compound & symmetry & system & method & remark & result \\
\hline
Li$_{2}$Tl$_{2}$IrO$_{6}$ & No. 12 & iridium-193 Mössbauer spectra & DFT-r2SCAN & - & quadrupole splitting (Ir) 1.80 mm/s; field gradient Vzz (Ir) 11.2 ×10²¹ V/m²; field gradient's asymmetry (Ir) 0.50 \\
amorphous Sb14Se64Te13S9 & - & - & DFT-r2SCAN & - & static dielectric constant 13.685 \\
CoAl$_{3}$O$_{6}$ & No. 146 & - & r2SCAN+U & - & electron polaron mass 15 m_e \\
Ca$_{4}$Si$_{2}$O$_{7}$F$_{2}$ & No. 14 & point defect $\mathrm{O_{i}}$ & r2SCAN with HSE06 band edges & - & transition level above valence band (+2/+1) 0.34 eV \\
Au$_{3}$Cd & No. 221 & - & DFT-r2SCAN & - & field gradient Vzz (Au) -7.55 ×10²¹ V/m²; field gradient's asymmetry (Au) 0.00; quadrupole coupling size (Au) 99.9 MHz; highest NQR line (Au) 49.9 MHz \\
cubic BaTe(100)/trigonal GeO$_{2}$(10$\bar{1}$1) & - & - & r2SCAN+rVV10 & - & work of separation 0.58 J/m²; interface dipole -1.54 eV \\
FeRuIrGe & No. 216 & - & DFT-r2SCAN & - & shear modulus 89.5 GPa; Young's modulus 239 GPa; universal anisotropy index 0.17 \\
TaFeNi$_{2}$ & No. 123 & - & r2SCAN + spin-orbit coupling & - & orbital moments (spins along a, Fe) 0.030 μB \\
Hf$_{3}$GeO$_{8}$ & No. 121 & point defect $\mathrm{Al_{Ge}}$, in the growth environment that most promotes this defect & r2SCAN with HSE06 band edges & - & formation energy with Fermi level at valence band top (charge 0) 2.12 eV; formation energy with Fermi level at valence band top (charge -1) 3.00 eV \\
Sr$_{2}$CaTe$_{3}$ & No. 164 & - & HSE06 + spin-orbit coupling & - & undoped Seebeck coefficient (900 K) -326 μV/K \\
Na$_{3}$Ce$_{2}$MnS$_{6}$ & No. 12 & - & DFT-r2SCAN & - & states at the Fermi level per eV per atom of its element (Ce 5d) 0.006; states at the Fermi level per eV per atom of its element (Ce 4f) 5.11; states at the Fermi level per eV per atom of its element (Mn 3d) 0.006; states at the Fermi level per eV per atom of its element (S 3p) 0.005 \\
Pd$_{6}$AuAl & No. 123 & gold-197 Mössbauer spectra & DFT-r2SCAN & - & quadrupole splitting (Au) 0.26 mm/s; field gradient Vzz (Au) 2.40 ×10²¹ V/m²; field gradient's asymmetry (Au) 0.00 \\
CuAuS & No. 63 & gold-197 Mössbauer spectra & DFT-r2SCAN & - & quadrupole splitting (Au) -4.47 mm/s; field gradient Vzz (Au) -42.1 ×10²¹ V/m²; field gradient's asymmetry (Au) 0.12 \\
CaMg2Pt & Pnma & - & DFT-r2SCAN & - & width of hyperbolic range 0.00 eV \\
Y$_{3}$Mg$_{3}$IrCuZn & No. 174 & - & DFT-r2SCAN & - & field gradient Vzz (Ir) 27.9 ×10²¹ V/m²; field gradient's asymmetry (Ir) 0.00; quadrupole coupling size (Ir) 551 MHz; highest NQR line (Ir) 276 MHz \\
Ba$_{3}$Si$_{4}$P$_{6}$ & No. 11 & - & r2SCAN + spin-orbit coupling & The undoped crystal's own electrons and holes change the coefficient by 10 μV/K or more up to 10¹⁹ per cm³ at 900 K, and the second set's often at heavier doping and lower temperature too. Those values hang on the gap, and on giving electrons and holes the same relaxation time. r2SCAN usually makes a gap too narrow. HSE06 gives these bands a gap of 1.08 eV & undoped Seebeck coefficient (third, 300 K) 693 μV/K \\
orthorhombic Bi$_{2}$S$_{3}$(100)/monoclinic Cu$_{2}$GeSe$_{3}$(010) & - & - & r2SCAN+rVV10 with HSE06 band edges & this method missed its lab check & conduction offset (film less substrate) 0.08 eV \\
SrCa$_{3}$Au & No. 11 & - & DFT-r2SCAN & - & quadrupole coupling size (Au) 205 MHz; highest NQR line (Au) 103 MHz \\
P63/mmc Ru(10-11) on P6322 SrTa4O11(10-12) & - & - & r2SCAN+rVV10 & this method failed a lab check: work of separation & work of separation 1.69 J/m² \\
Pb3BiV3O12 & Cc & on the r2SCAN structure & G0W0 and the Bethe-Salpeter equation, for the lowest exciton, which may be dark or indirect & estimated for the indirect exciton, with the direct one at 3.56 eV & calculated optical gap 3.45 eV \\
Pm-3m ScPt3(110) on I41md TaP(001) & - & - & r2SCAN+rVV10 & the work of separation and contact potential missed their lab checks & work of separation 3.34 J/m²; contact potential 0.41 eV \\
cubic BeTe(100)/tetragonal Pb$_{2}$ZrTiO$_{6}$(110) [perovskite (100)] & - & - & r2SCAN+rVV10 with HSE06 band edges & - & valence offset (film less substrate) 1.98 eV; conduction offset (film less substrate) 1.25 eV \\
SrCa$_{2}$Al & No. 123 & - & DFT-r2SCAN & - & states at Fermi level 0.30 per eV per atom; unenhanced Sommerfeld coefficient 2.80 mJ/(mol K²) \\
KTlIrF$_{6}$ & No. 163 & - & DFT-r2SCAN & - & sizes of spin moments (with spin-orbit coupling, Ir) 0.03 μB \\